Calculated properties

OFR2 predicts that the (100) surface of Sc3AsTe [P21/m] (19.2 Å film) has an electron work function of 2.74 eV.
DFT-PBEsol gives V substituting for Cr in Ti2CrIr [Fm-3m] (25% V) a density of states within about 0.4 eV of the Fermi energy of 0.975 states/eV per atom, a degree of spin polarisation around E_F of 2.58 %, a net spin magnetisation per cell of 0.424 μ_B and a maximum spin magnetic moment on a single atom of 0.886 μ_B.